formula, space group, theory, modulus of rigidity (G) [GPa], elastic modulus (E) [GPa]
Ti4TcO10, "I41/a, tetragonal", r²SCAN, 62, 169
Re2RuC, P-6m2, r²SCAN, 246, 610
NaLa2Pt3As3, R-3c, r²SCAN, 34, 91
Bi2SeS2, "R-3m, rhombohedral", r2SCAN+rVV10, 21, 52
Na2Hf3N4, "R-3m, rhombohedral", GGA-PBEsol, 40, 104
TaFeRuAl, P4/nmm, r²SCAN, 153, 380
Zn9Se8Cl2, "P42/nmc, tetragonal", r2SCAN+rVV10, 24, 62
Bi2OSe2, P4/nmm, r2SCAN+D4, 24, 63
ThPdIn, "P-62m, hexagonal", r²SCAN, 41, 108
Ta4C5, I4/m, r²SCAN, 173, 427
CaMo2As2, "P-6m2, hexagonal", r²SCAN, 21, 57
RhPt2Cu, Cmmm, r²SCAN, 106, 279
Zn17Ti15N32, "P1, triclinic", r²SCAN, 52, 142
BeAl2SnP4, "I-4, tetragonal", r2SCAN+rVV10, 53, 131
Si4O7S2, "C2/c, monoclinic", r²SCAN, 28, 63
Bi2Se2S, "R-3m, rhombohedral", r2SCAN+rVV10, 21, 52